Compound; Space group; Case; Functional; Remark; Electron effective mass m* [m_e]
Li2BaSiSTe2Se; Cm; -; LDA; -; 0.37
Sc2C3N6; C2/m; -; PBEsol; -; 0.81
W2Se3Te; P2/m; 2D sheet, 1L; LDA; doubtful; 0.52
CsLiCdTe2; I-4m2; -; MS2; -; 0.21
LiH2N; C2/c; 2D sheet, layer count 3; rVV10; -; 0.55
Ruddlesden–Popper Ba3Zr2O7; -; -; PBEsol; -; 0.51
Ga4SeS3Te2; Cm; -; HSE06; doubtful; 0.41
KHBr2; I4/mcm; -; TASK; -; 1.32
WMo4S10; Cm; 2D sheet, 1L; rVV10; -; 0.46
Cd2ZnSeTe2; I-4m2; -; GLLB-SC; -; 0.09
LaTlSSe; R3m; -; PBEsol; -; 0.94
CuAgAl2S2Te2; P1; -; WC; -; 0.16
Cu2ZnSiS3Te; Cm; -; LDA; -; 0.19
PbO; P63mc; -; r2SCAN+rVV10; -; 0.53
Sr2GeO4; I4/mmm; -; r²SCAN; -; 0.41
KRbSn2S2O; C2/m; -; TASK; -; 0.32
Ba4S3O; P-43m; -; BEEF-vdW; -; 0.42
KSnBr3; Cmcm; -; LDA; -; 0.40
Ba2CaS3; Immm; -; r²SCAN; doubtful; 0.44
CsRb3Te2Cl8Br4; P-4m2; -; PBEsol; -; 0.49
MgZn3Ag2F10; Cm; -; LDA; -; 0.46
MgCdTeS; Cm; -; sX-LDA; -; 0.17
ScSbSe3; P21/m; -; vdW-DF-C09; -; 0.72
Bi3InTe6; Cmc21; -; r²SCAN; doubtful; 0.18